Formula  System  Functional  Remark  Result
an extra Ni atom in amorphous La2Si2O7  charge +2, mean over cells' lowest sites  DFT (r2SCAN)  a learned potential made the glass  Bader charge of Ni 1.14 e; total magnetic moment 1 μ_B
bare Pnma-NiSi(010) (shortest cell edge along b)  surface Ni atom (bonded to 4 Si, and to 2 C of the adsorbate; 0.1 Å above the adsorbate-free surface's top heavy atom) beside intact adsorbed RuCp2, coverage 0.89 per nm²  r2SCAN on r2SCAN+rVV10 geometries  the thin slab distorts; the surface is metastable, as it has a lower form; partly dissociated, with a bond stretched by over 18%  ground-state q_Bader(Ni) -0.38 e; Q_Bader of Ni (final state, incl. core-hole charge) -0.01 e